Sr3Cu2In3 in C2/m
functional: DFT-r2SCAN
formation energy from the elements: -0.38 eV/atom

La2Mn2Si2C in C2/m
functional: DFT-r2SCAN
formation energy from the elements: -0.54 eV/atom

Fe2RhPd9 in P4/mmm
functional: DFT-r2SCAN
formation energy from the elements: -0.08 eV/atom

CuAu3ZnGa in P21/m
functional: DFT-r2SCAN
formation energy from the elements: -0.13 eV/atom

Zn2GaV3O11 in P-1
functional: DFT-r2SCAN
formation energy from the elements: -2.27 eV/atom

cubic Laves phase EuAl2
functional: DFT-r2SCAN
formation energy from the elements: -0.44 eV/atom

BaCaAgZn in Amm2
functional: DFT-r2SCAN
formation energy from the elements: -0.22 eV/atom

BaAg6Sn2 in P4/mmm
functional: DFT-r2SCAN
formation energy from the elements: -0.21 eV/atom

RuPdZnSn in Pmmm
functional: DFT-r2SCAN
formation energy from the elements: -0.28 eV/atom

Sc2ZrPd4Ge4 in Immm
functional: DFT-r2SCAN
formation energy from the elements: -0.84 eV/atom

Sr3Ag4Ge4 in Immm
functional: DFT-r2SCAN
formation energy from the elements: -0.42 eV/atom

copper(II) hexafluorozirconate in I4/mmm
functional: DFT-r2SCAN
formation energy from the elements: -3.17 eV/atom